Simulation summary

compound & system & functional & remark & result \\
\hline
gaseous InMe2(dmae)⁻ & doublet, rearranged, anion of: (2-dimethylaminoethoxo)dimethylindium & ωB97X-D3(BJ) & the ion is at best metastable & shortest In–C interatomic distance 2.209 angstrom; In–O distance 2.111 angstrom; In–N distance 4.631 angstrom \\
gaseous [InMe2(vinyl)]2 & - & PBE0-D3(BJ) & - & shortest In-C bond length (center to ligand) 2.160 angstrom; longest In-C bond length, centre to ligand 2.711 angstrom; IAO charge on the central In 0.91 e; Q$_{Bader}$ of the central In 1.27 e; interatomic distance between the two central atoms 3.553 angstrom \\
gaseous InMe2(NH3)⁻ & singlet, in loosely held pieces, anion of: amminedimethylindium & ωB97X-D3(BJ) & - & shortest In–C interatomic distance 2.292 angstrom; In–N distance 4.866 angstrom \\
gaseous InMe3(NMe3)⁺ & doublet, cation of: trimethyl(trimethylamine)indium & ωB97X-D3(BJ) & - & length of the shortest bond between central In and ligand C 2.114 angstrom; max. central atom-ligand distance d(In-C) 2.610 angstrom; In–N distance 2.298 angstrom; smallest angle subtended at indium by two bonded carbon atoms 95 °; largest angle subtended at In by two C atoms 150 °; θ$_{min}$(C–In–N) 97 ° \\
gaseous InMe2(PH3)⁻ & singlet, in loosely held pieces, anion of: dimethyl(phosphine)indium & ωB97X-D3(BJ) & - & shortest In–C interatomic distance 2.290 angstrom; In–P distance 3.681 angstrom \\
gaseous [In(vinyl)3]2 & - & PBE0-D3(BJ) & - & shortest In-C bond length (center to ligand) 2.143 angstrom; longest In-C bond length, centre to ligand 2.691 angstrom; IAO charge on the central In 0.85 e; Q$_{Bader}$ of the central In 1.30 e; interatomic distance between the two central atoms 3.504 angstrom \\
gaseous InMe2(CF3)⁺ & doublet, cation of: dimethyl(trifluoromethyl)indium & ωB97X-D3(BJ) & - & length of the shortest bond between central In and ligand C 2.084 angstrom; max. central atom-ligand distance d(In-C) 2.924 angstrom; smallest angle subtended at indium by two bonded carbon atoms 92 °; largest angle subtended at In by two C atoms 176 ° \\
gaseous InMe3(thf)⁻ & doublet, in loosely held pieces, anion of: trimethyl(tetrahydrofuran)indium & ωB97X-D3(BJ) & the ion is at best metastable & shortest In–C interatomic distance 2.236 angstrom; In–O distance 5.681 angstrom \\
gaseous InMe2(nBu) & name: butyldimethylindium & ωB97X-D3(BJ) & - & length of the shortest bond between central In and ligand C 2.153 angstrom; max. central atom-ligand distance d(In-C) 2.160 angstrom; smallest angle subtended at indium by two bonded carbon atoms 118 °; largest angle subtended at In by two C atoms 123 ° \\
gaseous [InMe3]2 & - & PBE0-D3(BJ) & - & shortest In-C bond length (center to ligand) 2.155 angstrom; longest In-C bond length, centre to ligand 2.705 angstrom; IAO charge on the central In 0.95 e; Q$_{Bader}$ of the central In 1.25 e; interatomic distance between the two central atoms 3.075 angstrom \\
gaseous InMe2(NCO)⁺ & doublet, cation of: (isocyanato)dimethylindium & ωB97X-D3(BJ) & - & length of the shortest bond between central In and ligand C 2.090 angstrom; max. central atom-ligand distance d(In-C) 2.517 angstrom; In–N distance 1.952 angstrom; C–In–C valence angle 105 °; θ$_{min}$(C–In–N) 97 °; largest carbon–indium–nitrogen bond angle 158 ° \\
gaseous InMe(nPr)⁺ & singlet, cation of: methyl(propyl)indium & ωB97X-D3(BJ) & - & length of the shortest bond between central In and ligand C 2.085 angstrom; max. central atom-ligand distance d(In-C) 2.103 angstrom; C–In–C valence angle 180 ° \\
gaseous InMe3(C2H4) & name: (ethylene)trimethylindium & ωB97X-D3(BJ) & - & length of the shortest bond between central In and ligand C 2.160 angstrom; max. central atom-ligand distance d(In-C) 2.871 angstrom; smallest angle subtended at indium by two bonded carbon atoms 119 °; largest angle subtended at In by two C atoms 120 °; smallest C-In-C2H4 angle 92 degrees; largest C-In-C2H4 angle 96 degrees \\
gaseous InMe(iPr)⁻ & singlet, anion of: isopropyl(methyl)indium & ωB97X-D3(BJ) & - & length of the shortest bond between central In and ligand C 2.288 angstrom; max. central atom-ligand distance d(In-C) 2.306 angstrom; C–In–C valence angle 94 ° \\